Simulation summary

Q: What does DFT (LDA) give for an As-on-Si substitution (As_Si) in Ni1 Rh4 Si2 in R3̄m (1 in every 8 substituted)?
A: The N(E) within ~0.4 eV of E_F is 0.816 states/eV per atom.

Task: estimate the SOGGA result for SnSb3Te6 in Cm (remark: doubtful: it includes the strain energy of another functional's geometry).
Answer: enthalpy of formation -0.13 eV atom⁻¹

Q: What does r2SCAN+D4 give for a two-dimensional structure of C₃N₂H₄I in C2/m (2-layer)?
A: The cleavage energy is 0.25 J/m2.

Task: estimate the DFT-r2SCAN result for a neutral Au vacancy defect (Vac_Au) in Au1 La5 Pd2 in I4/mcm (calculated in a cell of 32 atoms).
Answer: N(E) within ~0.4 eV of E_F 1.083 states/eV per atom

Q: What does rVV10 give for a Br-on-Se substitution (Br_Se) (site 6 of 6) in Hf1 Pt1 Se6 Zr1 in P3m1 (1 in every 24 substituted)?
A: The substitution energy E_sub is 0.27 eV.

Task: estimate the DFT-r2SCAN result for Al2 C2 Hf1 Ti3 in P3m1.
Answer: unit-cell edge length a 3.113 Å and unit-cell edge length c 13.88 Å

Q: What does PBEsol+DMFT give for a Ti-on-Si substitution (Ti_Si) in gamma-nickel orthosilicate (1 in every 4 substituted)?
A: The max. long-lived d moment (PM state) is 1.876 μB and the largest instantaneous d-shell magnetic moment is 1.909 μB.

Task: estimate the DFT-PBEsol result for a neutral Sb vacancy (site 1 of 3) in Ga7P2As2Sb3 in Cm (42-atom cell).
Answer: theoretical E_LUMO − E_HOMO 0.000 eV

Q: What does DFT-PBEsol give for the (101̄0) face of Ge1 Na1 Sb1 in P6₃mc (thickness t = 10.4 Å)?
A: The ⟨d_NN⟩ is 2.812 Å, the slab thickness d between the centres of the outermost atoms is 9.325 Å and the minimum nearest-neighbour distance is 2.662 Å.

Task: estimate the DFT-HSE06 result for Au7 Pd2 in P3̄1m (remark: doubtful: it includes the strain energy of another functional's geometry).
Answer: enthalpy of formation -0.08 eV atom⁻¹

Q: What does HSE06+D3(BJ) give for a La-on-Hf substitution (La_Hf) (site 1 of 2) in Hf3 S8 Sn1 in P2/m (1 in every 6 substituted)?
A: The theoretical widest band gap in the vicinity of the Fermi level is 0.877 eV and the theoretical E_LUMO − E_HOMO is 0.000 eV.

Q: What does PET-OMAD-S (machine-learned potential) give for neutral Mg on the Sr site (Mg_Sr) (next to 12 Ag, 3 Mg and 1 Sr) in Ag8 Mg1 Sr3 in Cm (36-atom host supercell, chemical potentials taken from the elemental phases)?
A: The E_f is 0.38 eV.